{"compound": "monoclinic HfO2", "space_group": "P21/c", "system": "interstitial Co, net spin 1 μB at charge -2 and 0 μB at charge -3", "method": "HISS", "remark": "one charge is never the lowest (negative U); may be a broken-symmetry spin state; such barriers missed their lab check, and real ones can be far lower", "classical capture barrier from the configuration-coordinate curves (electron capture at charge -2) [eV]": 0.10, "Marcus capture barrier (electron capture at charge -2) [eV]": 0.09}